Simulation summary

[HISS] tetragonal intermetallic Y5CuGa4 (P4/mmm), (110) surface plane, slab thickness = 4.9 Å: density of states within about 0.2 eV of the Fermi energy = 0.638 states/eV per atom
[HISS] monoclinic yttrium bismuth oxide (YBiO4) (P2/c), (001) surface plane, slab thickness = 8.2 Å: conduction band minimum below the vacuum level = 5.59 eV
[PBEsol] rhombohedral magnesium rhodium germanide (Mg2Rh3Ge2) (R-3m), (10-11) surface plane, slab thickness = 7.2 Å (remark: doubtful): density of states within about 0.2 eV of the Fermi energy = 0.628 states/eV per atom
[r2SCAN+rVV10] monoclinic WCl4 (tungsten tetrachloride) (C2/m): theoretical largest Eg near the Fermi energy = 0.863 eV, theoretical E_LUMO − E_HOMO = 0.393 eV
[HSE06] tetragonal intermetallic Pd5Cu4 (I4/mmm), (110) surface plane, slab thickness = 22.7 Å: theoretical band gap Eg = 0.00 eV
[r2SCAN] orthorhombic intermetallic Y2Rh2Zn (Immm), (010) surface plane, slab thickness = 11.6 Å: E_surf = 1.51 J m-2
[PBEsol] strontium gold germanide (Sr3Au2Ge2), (001) slab, about 14 Å thick, orientation given in the ordered crystal's axes, with barium in place of the outermost strontium: theoretical band gap Eg = 0.00 eV
[BEEF-vdW] trigonal Ga2LaSiGe (P3m1): theoretical band gap Eg = 0.00 eV
[r2SCAN+SOC] rhombohedral titanium gallium carbide (Ti2GaC) (R-3m): formation energy = -0.86 eV per atom
[EV93] orthorhombic intermetallic Pt5Al (Cmmm), Co_{Pt} center (site 1 of 3), substitution level 1/30: density of states within about 0.4 eV of the Fermi energy = 0.690 states/eV per atom, spin polarisation near the Fermi level = -3.67 %, net μ_spin per cell = 2.979 μ_B, largest single-site spin moment (m_max) = 1.953 μ_B
[r2SCAN+rVV10] V2OF4 (C2/c) (remark: doubtful): me* = 4.55 m0
[rev-vdW-DF2] monoclinic Hg4TeSO8 (P2), two-dimensional structure, 2-layer slab (remark: doubtful): valence band maximum below the vacuum level = 8.23 eV
[RS-DDH] Cs2LiAlCl6 (Fm-3m), Cd substituting for Al, 1 in 4 (remark: doubtful: the k-mesh, or the interpolation on it, may be too coarse): theoretical largest Eg near the Fermi energy = 5.360 eV
[LDA] intermetallic HfAgCuIn, (110) slab, ca. 14 Å thick, outermost silver exchanged for gold: density of states within about 0.2 eV of the Fermi energy = 0.441 states/eV per atom
[r2SCAN] triclinic intermetallic CaPdZn11 (P-1), Al_{Zn} center (next to 1 Ca, 1 Pd and 12 Zn), substitution level 1/22: lattice parameter along the a axis = 5.126 Å, b-axis length = 6.711 Å, length of lattice vector c = 6.817 Å, average distance from the dopant site to its 14 nearest neighbors = 2.898 Å, ΔV_atom/V_atom = 0.183 %
[r2SCAN] trigonal GaIn5P3Sb3 (P3m1), Se_{Sb} center (site 1 of 3), substitution level 1/9 (remark: doubtful): energy of substitution = -0.63 eV
[r2SCAN] SrPt2GaAl (I-4m2), (100) surface, 6.3 Å film: E_surf = 1.10 J m-2
[r2SCAN-L] hexagonal zirconium oxide (Zr3O) (P6322), Ni_{Zr} center, substitution level 1/18: density of states within about 0.4 eV of the Fermi energy = 0.705 states/eV per atom
[PET-OMAD-S (machine-learned potential)] monoclinic intermetallic TiNb4 (C2/m): G_Hill = 19.04 GPa, Hill-averaged Young's modulus = 54.58 GPa, ν_VRH = 0.433, aggregate compressional wave velocity VP = 4.478 km/s, vt (polycrystal) = 1.537 km/s, θD from elastic constants = 201.2 K
[SevenNet-l3i5 (machine-learned potential)] trigonal magnesium lanthanum nickel silicide (MgLaNi2Si2) (P-3m1): formation energy = -0.65 eV per atom
[PBEsol] tetragonal intermetallic Mg3TaPd4 (P4/mmm), (110) surface plane, slab thickness = 6.2 Å: WF = 4.15 eV
[LDA+SOC] triclinic manganese tin selenide (MnSnSe4) (P-1): density of states within about 0.4 eV of the Fermi energy = 0.447 states/eV per atom, largest single-site spin moment (m_max) = 2.842 μ_B, magnitude of the largest atomic orbital magnetic moment = 0.037 μ_B
[PBEsol] hexagonal ordered Mg0.625Zn0.375 (P63/mcm), Al_{Zn} center, substitution level 1/12: energy of substitution = 0.35 eV
[PBEsol] tetragonal ordered LaAl0.75In0.25O (I4mm): density of states within about 0.4 eV of the Fermi energy = 0.449 states/eV per atom, E_mix (ref. LaInO and LaAlO, both P4/nmm) = 1.098 meV/atom
[PET-OMAD-S (machine-learned potential)] tetragonal NbZr2CN2 (I4/mmm): elastic modulus C44 = 119.1 GPa, ν_VRH = 0.227, aggregate compressional wave velocity VP = 7.639 km/s, vt (polycrystal) = 4.538 km/s, θD from elastic constants = 661.2 K
[LDA] trigonal MnKSbI6 (P312) (remark: doubtful): hole effective mass (harmonic mean over directions) = 2.087 m0
[vdW-DF3-opt1] monoclinic GaIn6As5Sb2 (Cm): theoretical E_LUMO − E_HOMO = 0.000 eV
[HSE06] cubic intermetallic V2MoMn (Fm-3m), (110) surface plane, slab thickness = 4.2 Å: WF = 4.43 eV
[PBEsol] monoclinic Sr4SbBr5 (C2/m), (010) surface plane, slab thickness = 9.2 Å: theoretical band gap Eg = 1.06 eV
[OFR2] monoclinic tin telluride (Sn2Te3) (C2/m): density of states within about 0.4 eV of the Fermi energy = 0.500 states/eV per atom
[r2SCAN] Hf2ZnC (Cmcm), (001) surface, 6.7 Å film: density of states within about 0.2 eV of the Fermi energy = 0.435 states/eV per atom
[PBEsol] beta-BiCsS2 (P21/c), neutral Va_{S} center (6-fold site), supercell size: 32 atoms, reference: pure elements: ΔEf = 1.56 eV